DFT results

When C₂ZnN₂ in I-42d, no. 122 (4 GPa) is calculated with sX-LDA, the calculated minimum direct band gap is 6.859 eV.
When YBiCu2Te4 in P2/m is calculated with SCAN0, the calculated minimum direct band gap is 2.601 eV and the median energy of optical excitations is 4.473 eV.
When HfTa₃O₆ in R-3, no. 148 is calculated with HSE06, the calculated minimum direct band gap is 2.245 eV.
We ran HSE06 on Ag₃Zn₂F₇ in I4/mmm, no. 139 (16 GPa) and found that its calculated minimum direct band gap is 3.605 eV and its median energy of optical excitations is 13.34 eV.
When In2Ga2B4AsP7 in P1 (P1 order with 32% unlike pairs) is calculated with r2SCAN (remark: doubtful: a label or description may not fit the structure that was computed), the calculated minimum direct band gap is 0.676 eV.
We ran HSEsol on In5AlP4As2 in P3m1 (+3% biaxial strain in the (11-20) plane, other dimensions held) and found that its calculated minimum direct band gap is 0.470 eV.
We ran PBEsol0 on Cu₂CdSiS₃Se in Cm, no. 8 and found that its calculated minimum direct band gap is 2.686 eV.
We ran revM06 on CFN in I4mm, no. 107 and found that its calculated minimum direct band gap is 9.662 eV.